Calculated properties

Task: estimate the transition-state theory on optB88-vdW//r2SCAN+rVV10 result for the reaction [C7H5O2]* + HfCl4 → Cl* + [C7H5O2]HfCl3* at a full inhibitor layer of benzoic acid (bound by PhCOOH + OH* → C7H5O2* + H2O; 5.0 per nm²) on amorphous HfO2 with 6.7 OH per nm² (1.19 nm² cell, gas at 10 Pa) (remark: not checked against measurements; from a constrained structure, not a true saddle; one patch of a glass that a learned potential made; the final products' energy is unknown; with estimated vibrations).
Answer: log10 of net reaction events per site per second at 150 °C, disregarding competing reactions -39.3, log10 of net reaction events per site per second at 250 °C, disregarding competing reactions -32.0 and log10 of net reaction events per site per second at 350 °C, disregarding competing reactions -27.1

Q: What does transition-state theory on rev-vdW-DF2//r2SCAN+rVV10 give for the reaction Y(MeCp)3 → C18H20Y* + H* (by C-H scission, on the surface's metal atoms; Y(MeCp)3 = tris(methylcyclopentadienyl)yttrium) at a full inhibitor layer of aniline (bound by aniline → C6H6N* + ½ H2; 4.5 per nm²) on bare (100) face of TiN (1.78 nm² cell, gas at 10 Pa) (remark: not checked against measurements; a higher saddle may lie on the way; a product has no bond to the surface, and might desorb; assumes that the H is carried off; from a constrained structure, not a true saddle; other bonds change too; with estimated vibrations)?
A: The log10 of net reaction events per site per second at 150 °C, disregarding competing reactions is -35.1, the log10 of net reaction events per site per second at 250 °C, disregarding competing reactions is -28.6 and the log10 of net reaction events per site per second at 350 °C, disregarding competing reactions is -24.1.

Q: What does transition-state theory on optB88-vdW//r2SCAN+rVV10 give for the reaction C8H20NSi* → CH2* + C7H18NSi* at a full inhibitor layer of butyl(dimethylamino)dimethylsilane (bound by SiMe2(nBu)(NMe2) → SiC8H20N* + ½ H2; 1.3 per nm²) on clean Cu(111) surface (1.48 nm² cell) (remark: r2SCAN+rVV10 missed its lab check on layers' densities and losses; an unconfirmed saddle; faster ways of decomposing weren't searched; other bonds change too; the product can fall back, so it assumes a further step that takes 1 s; the products may lie far above their lowest places; the saddle may be that of another motion; with estimated vibrations)?
A: The log10 of net reaction events per site per second at 150 °C, disregarding competing reactions is -14.4, the log10 of net reaction events per site per second at 250 °C, disregarding competing reactions is -11.7, the log10 of net reaction events per site per second at 350 °C, disregarding competing reactions is -9.8 and the log10 of net reaction events per site per second at 450 °C, disregarding competing reactions is -8.4.

Task: estimate the transition-state theory on HSE06-D3(BJ)//r2SCAN+rVV10 result for the reaction O-H* + GaCl3 → O-GaCl2* + HCl on a-Al2O3 with a surface OH coverage of 7.2 per nm² (1.11 nm² cell, gas at 10 Pa) (remark: r2SCAN+rVV10 missed its lab check on sticking probabilities; includes a surface proton's move; one patch of a glass that a learned potential made; other bonds change too; the saddle covers only part of the step; the slab has a lower form).
Answer: log10 of net reaction events per site per second at 150 °C, disregarding competing reactions -3.1, log10 of net reaction events per site per second at 250 °C, disregarding competing reactions -0.2, log10 of net reaction events per site per second at 350 °C, disregarding competing reactions 1.8 and log10 of net reaction events per site per second at 450 °C, disregarding competing reactions 3.2

Q: What does transition-state theory on optB88-vdW//r2SCAN+rVV10 give for the reaction CoCp(CO)2 → Co(C5H5)(CO)* + CO* (CoCp(CO)2 = dicarbonyl(cyclopentadienyl)cobalt) at a full inhibitor layer of acetic acid (bound by AcOH → C2H3O2* + ½ H2; 7.6 per nm²) on clean Ru(0001) surface (1.57 nm² cell, gas at 10 Pa) (remark: not checked against measurements; from a constrained structure, not a true saddle; its electronic state is in doubt; the final products' energy is unknown; the inhibitors move aside, over an unknown barrier; with estimated vibrations)?
A: The log10 of net reaction events per site per second at 150 °C, disregarding competing reactions is -75.0, the log10 of net reaction events per site per second at 250 °C, disregarding competing reactions is -60.9 and the log10 of net reaction events per site per second at 350 °C, disregarding competing reactions is -51.4.

Task: estimate the transition-state theory on rev-vdW-DF2//r2SCAN+rVV10 result for the reaction Ru(cymene)(chd·H)* + H2 → RuH(cymene)* + chd·H2 on hydroxylated monoclinic ZrO2(-111), with 4.5 bridging OH per nm², carrying the product of O-H* + Ru(cymene)(chd) → O-Ru(cymene)(chd·H)* (1.33 nm² cell, gas at 10 Pa) (remark: not checked against measurements; a lower path may exist).
Answer: log10 of net reaction events per site per second at 150 °C, disregarding competing reactions -10.4, log10 of net reaction events per site per second at 250 °C, disregarding competing reactions -6.9, log10 of net reaction events per site per second at 350 °C, disregarding competing reactions -4.6 and log10 of net reaction events per site per second at 450 °C, disregarding competing reactions -2.9

Q: What does transition-state theory on rev-vdW-DF2//r2SCAN+rVV10 give for the reaction C8H17S* → C8H17* + S* at a full inhibitor layer of 1-octanethiol (bound by OctSH → C8H17S* + ½ H2; 5.9 per nm²) on clean Mo(110) surface (1.54 nm² cell) (remark: r2SCAN+rVV10 missed its lab check on layers' densities and losses; the product can fall back, so it assumes a further step that takes 1 s; the products may lie far above their lowest places; with estimated vibrations)?
A: The log10 of net reaction events per site per second at 150 °C, disregarding competing reactions is -1.3, the log10 of net reaction events per site per second at 250 °C, disregarding competing reactions is -1.1, the log10 of net reaction events per site per second at 350 °C, disregarding competing reactions is -0.9 and the log10 of net reaction events per site per second at 450 °C, disregarding competing reactions is -0.8.

Q: What does transition-state theory on optB88-vdW//r2SCAN+rVV10 give for the reaction [C4H9S]* + ZrCl4 → Cl* + [C4H9S]ZrCl3 at a full inhibitor layer of butanethiol (bound by BuSH → C4H9S* + ½ H2; 6.1 per nm²) on bare W(110) (1.48 nm² cell, gas at 10 Pa) (remark: not checked against measurements; from a constrained structure, not a true saddle; the final products' energy is unknown; the top may be a constrained point on the way into the layer; with estimated vibrations)?
A: The log10 of net reaction events per site per second at 150 °C, disregarding competing reactions is -44.1, the log10 of net reaction events per site per second at 250 °C, disregarding competing reactions is -35.7 and the log10 of net reaction events per site per second at 350 °C, disregarding competing reactions is -30.0.

Q: What does transition-state theory on ωB97M-V//r2SCAN+rVV10 give for the reaction [C2H5O]* + MoO2Cl2 → Cl* + [C2H5O]MoO2Cl at a full inhibitor layer of ethanol (bound by EtOH + OH* → C2H5O* + H2O; 3.4 per nm²), less one molecule per cell, on a-MoO3 with 4.1 OH/nm² (Mo native oxide model) (1.46 nm² cell, gas at 10 Pa) (remark: not checked against measurements; from a constrained structure, not a true saddle; in the adsorbed product the ligand only bridges to the surface; one patch of a glass that a learned potential made; the constraint may raise the top; the products lie above the transition state; with estimated vibrations)?
A: The log10 of net reaction events per site per second at 250 °C, disregarding competing reactions is 3.2, the log10 of net reaction events per site per second at 400 °C, disregarding competing reactions is 3.0 and the log10 of net reaction events per site per second at 550 °C, disregarding competing reactions is 2.4.

Task: estimate the transition-state theory on rev-vdW-DF2//r2SCAN+rVV10 result for the reaction Hf(NMe2)4 → Hf(NMe2)3* + NMe2* (Hf(NMe2)4 = tetrakis(dimethylamido)hafnium) at a full inhibitor layer of aniline (bound by aniline → C6H6N* + ½ H2; 3.9 per nm²), less one molecule per cell, on bare c-TaN(100) (distorted) (1.54 nm² cell, gas at 10 Pa) (remark: not checked against measurements; a structure isn't fully relaxed; an upper limit; from a constrained structure, not a true saddle; its electronic state is in doubt; the final products' energy is unknown; the ideal slab's distortion is peculiar to this cell; the true top may be higher; with estimated vibrations).
Answer: log10 of net reaction events per site per second at 150 °C, disregarding competing reactions -37.7, log10 of net reaction events per site per second at 250 °C, disregarding competing reactions -31.8 and log10 of net reaction events per site per second at 350 °C, disregarding competing reactions -27.8

Q: What does transition-state theory on optB88-vdW//r2SCAN+rVV10 give for the reaction N-H* + Hf(NMe2)4 → N-Hf(NMe2)3* + HNMe2 (Hf(NMe2)4 = tetrakis(dimethylamido)hafnium) at a full inhibitor layer of phenol (bound by phenol → C6H5O* + H*; 1.7 per nm²) on amorphous Si3N4 with 4.3 NH2 and 4.3 NH per nm² (1.16 nm² cell, gas at 10 Pa) (remark: not checked against measurements; its edge-sharing tetrahedra may be unusually reactive; one patch of a glass that a learned potential made; the slab has a lower form; with estimated vibrations)?
A: The log10 of net reaction events per site per second at 150 °C, disregarding competing reactions is 0.3, the log10 of net reaction events per site per second at 250 °C, disregarding competing reactions is -0.1 and the log10 of net reaction events per site per second at 350 °C, disregarding competing reactions is -0.9.

Task: estimate the transition-state theory on optB88-vdW//r2SCAN+rVV10 result for the reaction N-H* + HfCp(NMe2)3 → N-Hf(NMe2)3* + CpH (HfCp(NMe2)3 = (cyclopentadienyl)tris(dimethylamido)hafnium) on NH2/H-terminated Si(100)-(2×1) (one of each per dimer, all NH2 on the same side of the dimer row) (1.18 nm² cell, gas at 10 Pa) (remark: r2SCAN+rVV10 missed its lab check on sticking probabilities; a higher saddle may lie on the way; crowded by its periodic images; with estimated vibrations).
Answer: log10 of net reaction events per site per second at 150 °C, disregarding competing reactions -11.1, log10 of net reaction events per site per second at 250 °C, disregarding competing reactions -9.9, log10 of net reaction events per site per second at 350 °C, disregarding competing reactions -9.1 and log10 of net reaction events per site per second at 450 °C, disregarding competing reactions -8.5

Task: estimate the transition-state theory on rev-vdW-DF2//r2SCAN+rVV10 result for the reaction O-H* + Al(iBu)3 → O-Al(iBu)2* + isobutane (Al(iBu)3 = triisobutylaluminium) at a full inhibitor layer of (dimethylamino)trimethylsilane (bound by SiMe3(NMe2) + H* → SiC3H9* + C2H7N; 2.8 per nm²) on amorphous SiO2 with 4.1 OH per nm² (1.45 nm² cell, gas at 10 Pa) (remark: not checked against measurements; one patch of a glass that a learned potential made; the slab has a lower form; with estimated vibrations).
Answer: log10 of net reaction events per site per second at 150 °C, disregarding competing reactions -18.2, log10 of net reaction events per site per second at 250 °C, disregarding competing reactions -15.5 and log10 of net reaction events per site per second at 350 °C, disregarding competing reactions -13.6

Task: estimate the transition-state theory on rev-vdW-DF2//r2SCAN+rVV10 result for the reaction Ge-H* + MoO2Cl2 → Ge-Cl* + MoHO2Cl on Si0.5Ge0.5(100)-(2×1):H (1 H per dimer atom) (1.22 nm² cell, gas at 10 Pa) (remark: this method missed its lab check on sticking probabilities; one random arrangement of the alloy).
Answer: log10 of net reaction events per site per second at 150 °C, disregarding competing reactions -5.8, log10 of net reaction events per site per second at 250 °C, disregarding competing reactions -4.8, log10 of net reaction events per site per second at 350 °C, disregarding competing reactions -4.1 and log10 of net reaction events per site per second at 450 °C, disregarding competing reactions -3.5

Task: estimate the transition-state theory on rev-vdW-DF2//r2SCAN+rVV10 result for the reaction O-[C3H9Si]* + Ru(EtCp)2 → O-Ru(EtCp)* + [C3H9Si]EtCp (Ru(EtCp)2 = bis(ethylcyclopentadienyl)ruthenium) at a full inhibitor layer of (dimethylamino)trimethylsilane (bound by SiMe3(NMe2) + H* → SiC3H9* + C2H7N; 2.5 per nm²), less one molecule per cell, on amorphous RuO2 film on Ru(0001) bearing 3.8 OH/nm² (model of the native oxide on Ru) (1.57 nm² cell, gas at 10 Pa) (remark: not checked against measurements; a structure isn't fully relaxed; from a constrained structure, not a true saddle; its electronic state is in doubt; one patch of a glass that a learned potential made; other bonds change too; the final products' energy is unknown; with estimated vibrations).
Answer: log10 of net reaction events per site per second at 150 °C, disregarding competing reactions -35.4, log10 of net reaction events per site per second at 250 °C, disregarding competing reactions -28.8 and log10 of net reaction events per site per second at 350 °C, disregarding competing reactions -24.3